DFT results

Compound & Space group & Case & Functional & Remark & Effective mass of electrons [m_e] \\
\hline
CaS2 & Pna21, orthorhombic & - & r²SCAN & - & 0.78 \\
half-Heusler TiPtGe & F-43m, cubic & uniaxial [110] strain of +1.5% & TASK & doubtful & 0.57 \\
B8N2AsP3Sb2 & C2, monoclinic & - & LMBJ & - & 0.31 \\
ordered Sn0.5Ge0.5SSe & Cm, monoclinic & - & HSE06+D3 & doubtful & 0.40 \\
SrBi2S4 & R-3m, rhombohedral & - & LDA (VWN) & - & 0.27 \\
Sr2YBiO2Te3 & Cm & +2.4% biaxial strain in the (001) plane, other dimensions held & r²SCAN & - & 0.78 \\
TiSiC2 & R3m, rhombohedral & - & r²SCAN & doubtful & 1.11 \\
PbZn5Se6 & P3m1 & on the lattice of PbZn5S6 & r²SCAN & - & 0.69 \\
LiCdSeH & R-3m & - & r²SCAN & - & 0.24 \\
Na2LiWO3H3 & R3, rhombohedral & - & r²SCAN & - & 3.33 \\
CsCuF6 & R-3, rhombohedral & +0.5% (10-10) biaxial strain & HSE & - & 3.44 \\
Pb2ScBiO6 & R-3 & +1.5% uniaxial strain along [0001], other dimensions held & r²SCAN & - & 0.56 \\